hexagonal LaPt4Ni (space group No. 191) by PET-OMat-S (machine-learned potential) => GH 73.24 GPa, E_Hill 191.8 GPa, C11 256.9 GPa, C12 119.6 GPa, C13 116.2 GPa, C33 295.5 GPa
Cd5S3Te2 (space group Imm2) by DFT (PBEsol) => GH 16.07 GPa, E_Hill 43.63 GPa, isotropic Poisson ratio (VRH) 0.358, longitudinal wave speed cL in a polycrystal 3.663 km s⁻¹, polycrystalline shear wave velocity 1.725 km s⁻¹
Hf3Zr2TiGe3 (space group Amm2) by MACE-MPA-0 (machine-learned potential) => GH 65.66 GPa, E_Hill 169.9 GPa, highest Γ-point phonon frequency of the simulation cell 249.3 1/cm, formation energy referenced to the P-62m phases of HfTiGe and HfZrGe 9.242 meV per atom, isotropic Poisson ratio (VRH) 0.293, longitudinal wave speed cL in a polycrystal 4.838 km s⁻¹
TaCu2Co3Al3 (space group Amm2) by EAM (force field) (remark: doubtful: it relaxed to a cell whose proportions differ from the given one's by over 8%) => GH 13.61 GPa, E_Hill 39.00 GPa, highest Γ-point phonon frequency of the simulation cell 307.8 1/cm, isotropic Poisson ratio (VRH) 0.432, longitudinal wave speed cL in a polycrystal 3.905 km s⁻¹, polycrystalline shear wave velocity 1.348 km s⁻¹
trigonal Mg4Rh2Ag3 (space group No. 164) by PET-MAD-S 1.6 (machine-learned potential) => GH 34.83 GPa, E_Hill 93.00 GPa, C11 164.4 GPa, C12 68.71 GPa, C13 49.22 GPa, C33 182.0 GPa
monoclinic ordered Al0.5Ga0.5GeSe (space group No. 10) by PET-OMat-S+D3(BJ) (machine-learned potential) => GH 21.23 GPa, E_Hill 53.27 GPa, highest Γ-point phonon frequency of the simulation cell 384.4 1/cm, formation energy referenced to the R-3m phases of GaGeSe and AlGeSe -3.347 meV per atom, isotropic Poisson ratio (VRH) 0.255
monoclinic Ba4Sn2Bi5 (space group No. 10) by PET-OMat-S (machine-learned potential) => GH 11.73 GPa, E_Hill 31.04 GPa, isotropic Poisson ratio (VRH) 0.323, longitudinal wave speed cL in a polycrystal 2.518 km s⁻¹, polycrystalline shear wave velocity 1.287 km s⁻¹, θD from elastic constants 126.5 K
rhombohedral La3AlS6 (space group No. 146) by PET-MAD-S 1.6 (machine-learned potential) => GH 23.30 GPa, E_Hill 62.38 GPa, highest Γ-point phonon frequency of the simulation cell 345.0 1/cm, formation energy referenced to the R-3c phases of La2S3 and Al2S3 57.91 meV per atom, isotropic Poisson ratio (VRH) 0.339, longitudinal wave speed cL in a polycrystal 4.803 km s⁻¹